With r²SCAN+rVV10, we obtain for V_As[0] (next to 2 B) in As3B2In2P (Cm) (32 atoms per supercell, pure elements as reference) an E_form of 0.81 eV.
Calculations on a neutral O vacancy (site 1 of 3) in SrZrGeO5 (C2/c) (32-atom cell, from the pure elements) with MACE-MPA-0 (machine-learned potential) yield an E_form of 5.45 eV.
With r²SCAN+SOC, we obtain for a neutral N vacancy (next to 1 Cu) in La3CuN3 (P4/mmm) (28-atom cell, from the pure elements) an E_form of 3.02 eV.
Calculations on V_Mo[0] in AlCuMo2Ru4 (R-3m) (32 atoms per supercell, pure elements as reference) with r²SCAN+SOC (remark: doubtful: it includes the strain energy of another functional's geometry) yield an E_form of 3.28 eV.
With rVV10, we obtain for Ti_Hf[0] in HfS2Se2Ti (C2/m) (36 atoms per supercell, pure elements as reference) an E_form of 0.73 eV.
With rev-vdW-DF2, we obtain for Al_Cu[0] in Al2CuPtRu2 (Cmmm) (24 atoms per supercell, pure elements as reference) (remark: doubtful: it includes the strain energy of another functional's geometry) an E_form of -2.39 eV.
With PET-MAD-S 1.6 (machine-learned potential), we obtain for a neutral Li vacancy in LiBa2PtO6 (Fm-3m) (40-atom cell, from the pure elements) an E_form of 4.91 eV.
With r²SCAN, we obtain for a neutral Sr vacancy in Sr3NiPtO6 (R-3c) (44-atom cell, from the pure elements) an E_form of 7.36 eV.
With r²SCAN, we obtain for Ag_Sc[0] (14-fold site) in AgGaPd2Sc4 (R-3m) (32 atoms per supercell, pure elements as reference) an E_form of 0.85 eV.
With mBEEF, we obtain for Rh_Al[0] (site 4 of 4) in Al7Ni5Rh2 (P2/m) (28 atoms per supercell, pure elements as reference) (remark: doubtful: it includes the strain energy of another functional's geometry) an E_form of 2.32 eV.
Calculations on V_Ag[0] (3-fold site) in Ag3F7Pt (Cm) (33 atoms per supercell, pure elements as reference) with vdW-DF-C09 (remark: doubtful: it includes the strain energy of another functional's geometry) yield an E_form of 1.19 eV.
Calculations on V_P[0] (site 1 of 5) in Al6As3In2P5 (P3m1) (48 atoms per supercell, pure elements as reference) with r²SCAN+rVV10 yield an E_form of 4.57 eV.
Calculations on Ni_Pt[0] in Al3Co2Ni2Pt (Cmmm) (32 atoms per supercell, pure elements as reference) with HSE06 (remark: doubtful: it includes the strain energy of another functional's geometry) yield an E_form of 0.59 eV.
Calculations on V_In[0] (site 2 of 8) in In8P5Sb3 (Cm) (32 atoms per supercell, pure elements as reference) with AM05 (remark: doubtful: it includes the strain energy of another functional's geometry) yield an E_form of 1.79 eV.
Calculations on K_i[0] in Cr5KS8 (C2/m) (28 atoms per supercell, pure elements as reference) with PBEsol (remark: not the ground state) yield an E_form of 0.35 eV.
With HSE06, we obtain for V_Mo[0] in D022 MoNi3 (36-atom supercell, Mo-rich conditions) (remark: doubtful: it includes the strain energy of another functional's geometry) an E_form of 1.33 eV.
With PBEsol, we obtain for Hf_Fe[0] in Fe2Ga2HfIr2Ti (P-4m2) (32 atoms per supercell, pure elements as reference) an E_form of 1.81 eV.
Calculations on V_Ca[0] in scheelite-type calcium selenate (24 atoms per supercell, pure elements as reference) with rev-vdW-DF2 (remark: doubtful: it includes the strain energy of another functional's geometry) yield an E_form of 11.42 eV.
Calculations on Mg_Rh[0] in InMgRhZr (F-43m) (32 atoms per supercell, pure elements as reference) with SCAN+rVV10 (remark: doubtful: it includes the strain energy of another functional's geometry) yield an E_form of 3.71 eV.
With PET-OMat-S (machine-learned potential), we obtain for a neutral Zn-on-Ga antisite in Hf6ZnGa2 (P-62m) (27-atom cell, from the pure elements) (remark: doubtful: it relaxed to a cell whose proportions differ from the given one's by over 8%) an E_form of 0.91 eV.
Calculations on Cu_Se[0] (site 2 of 2) in Cu2O2ScSe2Y (P4mm) (32 atoms per supercell, pure elements as reference) with r²SCAN yield an E_form of 3.72 eV.
Calculations on V_Nb[0] (next to 4 Nb and 4 Ti) in Nb3Ti (Fm-3m) (32-atom supercell, Ti-rich conditions) with PET-MAD-S 1.6 (machine-learned potential) yield an E_form of 2.29 eV.
Calculations on Se_S[0] (site 1 of 5) in CdS5SeZn5 (Cm) (36 atoms per supercell, pure elements as reference) with PET-MAD-S 1.6 (machine-learned potential) yield an E_form of 0.36 eV.
Calculations on V_Ge[0] (next to 2 Ge, 2 Mo and 2 Ti) in Ge7Mo3SiTi (Pm) (24 atoms per supercell, pure elements as reference) with HSE06 (remark: doubtful: it includes the strain energy of another functional's geometry) yield an E_form of 2.77 eV.